Calculations on C2H7Cl2MnNO2 (C2/c, monoclinic) with r2SCAN+U+rVV10 yield a mean Bader basin volume V_Bader of N of 16.1 Å³, a mean Bader basin volume V_Bader of H of 4.2 Å³, a mean Bader basin volume V_Bader of Mn of 10.7 Å³, a mean Bader basin volume V_Bader of C of 7.5 Å³, a mean Bader basin volume V_Bader of O of 15.3 Å³ and a mean Bader basin volume V_Bader of Cl of 30.7 Å³. With r2SCAN+rVV10, we obtain for Fr4HfSe4 (I-42m, tetragonal) a mean Bader basin volume V_Bader of Fr of 46.0 Å³, a mean Bader basin volume V_Bader of Hf of 15.1 Å³ and a mean Bader basin volume V_Bader of Se of 47.0 Å³. Calculations on Hf3IrPd2Al3 (P-62m, hexagonal) with DFT (r2SCAN) yield a mean Bader basin volume V_Bader of Hf of 14.2 Å³, a mean Bader basin volume V_Bader of Ir of 32.7 Å³, a mean Bader basin volume V_Bader of Pd of 27.2 Å³ and a mean Bader basin volume V_Bader of Al of 8.6 Å³. With DFT (r2SCAN), we obtain for SrY2PdO6 (P21/c, monoclinic) a mean Bader basin volume V_Bader of Y of 13.1 Å³, a mean Bader basin volume V_Bader of Sr of 16.3 Å³, a mean Bader basin volume V_Bader of Pd of 11.1 Å³ and a mean Bader basin volume V_Bader of O of 13.8 Å³. With DFT (r2SCAN), we obtain for K2Zn2Be3F12 (P213, cubic) a mean Bader basin volume V_Bader of K of 21.0 Å³, a mean Bader basin volume V_Bader of Zn of 8.4 Å³, a mean Bader basin volume V_Bader of Be of 1.3 Å³ and a mean Bader basin volume V_Bader of F of 15.1 Å³. Calculations on La6Mg2N (Fm-3m, cubic) with DFT (r2SCAN) yield a mean Bader basin volume V_Bader of La of 33.4 Å³, a mean Bader basin volume V_Bader of Mg of 34.0 Å³ and a mean Bader basin volume V_Bader of N of 13.7 Å³. With r2SCAN+rVV10, we obtain for La2HgI6 (P-31m, trigonal) a mean Bader basin volume V_Bader of La of 23.3 Å³, a mean Bader basin volume V_Bader of Hg of 43.5 Å³ and a mean Bader basin volume V_Bader of I of 55.1 Å³. Calculations on cobalt niobate (P42/mnm, tetragonal) with r2SCAN+U yield a mean Bader basin volume V_Bader of Co of 9.2 Å³, a mean Bader basin volume V_Bader of Nb of 8.9 Å³ and a mean Bader basin volume V_Bader of O of 12.7 Å³.